Simulation summary

Q: What does TPSS give for WRu3O8 in Pmmm (+1% biaxial strain in (001), no Poisson relaxation)?
A: The mean density of states in a window of roughly ±0.4 eV centred on EF is 0.733 states/eV per atom.

Task: estimate the r2SCAN result for beta-Fe2PO5 in I41/amd (+1.6% uniaxial strain along [001]).
Answer: mean ε_trans -0.428 %

Task: estimate the PBEsol result for Co5Pd in P-3m1 (-2.4% uniaxial strain along [1-100], other dimensions held).
Answer: mean nearest-neighbor separation 2.423 Å, shortest Pd–X distance (X in the first shell) 2.483 Å and maximum distance from Pd to its first-shell neighbors 2.841 Å

Task: estimate the GLLB-SC result for GeSi5C6 in Cm (same cell size and shape as PbSi5C6) (remark: doubtful).
Answer: electron band mass 0.32 m0

Task: estimate the PBEsol+D4 result for KNa2AgO2 in I4mm.
Answer: calculated lowest direct bandgap 2.321 eV

Task: estimate the r2SCAN result for TaNbMo2Co8 in P3m1 (-1% uniaxial strain parallel to [1-100]).
Answer: mean density of states in a window of roughly ±0.4 eV centred on EF 1.111 states/eV per atom, spin polarisation in the vicinity of the Fermi level -28.07 % and maximum local spin moment 1.852 μ_B

Task: estimate the LDA result for Pb2CdBr6 in P3m1.
Answer: bulk modulus 22 GPa

Task: estimate the PET-OMat-S (machine-learned potential) result for CoBi2FeO6 in C2/m.
Answer: min. optical phonon freq. at Γ (imag. as negative) -194.8 cm-1